First-principles data

Crystal  System  Method  Remark  Result
gas-phase reaction RuCpI(CO)2 → RuI(CO)2 + Cp  -  ωB97M-V//PBE0-D3(BJ)  not checked against measurements  bond dissociation enthalpy at 298 K 373.3 kJ/mol; Gibbs energy of reaction at 298 K and 1 bar 307 kJ/mol; Gibbs energy of reaction at 500 K and 1 bar 262 kJ/mol; Gibbs energy of reaction at 700 K and 1 bar 218 kJ/mol
the gas-phase reaction ZrCl3(acac) → ZrCl2(acac) + Cl  acac: acetylacetonato  r²SCAN-D4//PBE0-D3(BJ)  not checked against measurements  bond dissociation enthalpy at 298 K 397.6 kJ/mol
gas-phase reaction SiMe3(vinyl) → SiMe3 + vinyl  -  ωB97M(2)//PBE0-D3(BJ)  not checked against measurements  bond dissociation enthalpy at 298 K 426.2 kJ/mol
the gas-phase reaction GeMe4 → GeMe3 + Me  -  CCSD(T)//PBE0-D3(BJ)  -  bond dissociation enthalpy at 298 K 340.0 kJ/mol
gas-phase reaction GeH3Br → GeH2Br + H  -  ωB97M(2)//PBE0-D3(BJ)  -  bond dissociation enthalpy at 298 K 347.5 kJ/mol
gas-phase reaction WBr6 → WBr5 + Br  -  PBE0-D3(BJ)  spin-orbit coupling is treated only roughly  bond dissociation enthalpy at 298 K 137.0 kJ/mol; reaction entropy at 298 K and 1 bar 154 J/(mol K)
gas-phase reaction Sn(tBu)(NMe2)3 → Sn(tBu)(NMe2)2 + NMe2  -  ωB97M(2)//PBE0-D3(BJ)  not checked against measurements  bond dissociation enthalpy at 298 K 250.6 kJ/mol
gas-phase reaction InHI2 → InI2 + H  -  CCSD(T)//PBE0-D3(BJ)  not checked against measurements  bond dissociation enthalpy at 298 K 266.4 kJ/mol
gas-phase reaction SnCl3(StBu) → SnCl3 + StBu  -  CCSD(T)//PBE0-D3(BJ)  not checked against measurements  bond dissociation enthalpy at 298 K 280.7 kJ/mol
the gas-phase reaction SiCl2(py) → SiCl2 + pyridine  py: pyridine  r²SCAN-D4//PBE0-D3(BJ)  not checked against measurements  bond dissociation enthalpy at 298 K 105.8 kJ/mol
gas-phase reaction Al(NMe2)2(OiPr) → Al(NMe2)2 + OiPr  -  ωB97M(2)//PBE0-D3(BJ)  not checked against measurements  bond dissociation enthalpy at 298 K 487.6 kJ/mol
gas-phase reaction ZnCl2(OMe2) → ZnCl2 + Me2O  -  PBE0-D3(BJ)  not checked against measurements  bond dissociation enthalpy at 298 K 65.1 kJ/mol; reaction entropy at 298 K and 1 bar 131 J/(mol K)
gas-phase reaction PCl2(NCO) → PCl2 + NCO  -  ωB97M(2)//PBE0-D3(BJ)  not checked against measurements  bond dissociation enthalpy at 298 K 353.6 kJ/mol
the gas-phase reaction MnBr(CO)5 → MnBr(CO)4 + CO  -  ωB97M-V//PBE0-D3(BJ)  this method missed its lab check  bond dissociation enthalpy at 298 K 112.3 kJ/mol; Gibbs energy of reaction at 298 K and 1 bar 63 kJ/mol; Gibbs energy of reaction at 500 K and 1 bar 28 kJ/mol; Gibbs energy of reaction at 700 K and 1 bar -6 kJ/mol
the gas-phase reaction Hf(NMe2)3(OAc) → Hf(NMe2)3 + OAc  -  r²SCAN-D4//PBE0-D3(BJ)  not checked against measurements; the functionals disagree widely  bond dissociation enthalpy at 298 K 524.7 kJ/mol
gas-phase reaction TiF(OH)3 → TiF(OH)2 + OH  -  PBE0-D3(BJ)  not checked against measurements  bond dissociation enthalpy at 298 K 430.0 kJ/mol; reaction entropy at 298 K and 1 bar 164 J/(mol K)